First-principles data

Compound  Space group  Case  Method  Calculated smallest direct gap [eV]
K2PtH4  P42/mnm  (100) surface, 11.1 Å film  HSE06  4.151